Computed values

[HSE06] CsNa2As (space group Fm-3m): theoretical min. direct gap = 1.179 eV
[PBEsol] In3AlSbP3 (space group Pmm2): theoretical min. direct gap = 0.457 eV
[r2SCAN] Ba2La4SO7 (space group R3m), +3% (0001) biaxial strain: theoretical min. direct gap = 3.920 eV
[r²SCAN+D3(BJ)-ATM] Na2LiSe3 (space group Cm): theoretical min. direct gap = 1.476 eV
[PBEsol] Ga2Al3As5 (space group Cm): theoretical min. direct gap = 1.269 eV
[GAM] Mg6Se2TeS3 (space group P1): theoretical min. direct gap = 2.572 eV
[optB86b-vdW] Sb2S2Te (space group R-3m), +0.75% (0001) biaxial strain: theoretical min. direct gap = 0.751 eV
[EV93] AgAlS2 (silver aluminum sulfide) (space group P3m1): theoretical min. direct gap = 2.325 eV [measured: AgAlS2 (chalcopyrite, I-42d): band gap 3.13 eV]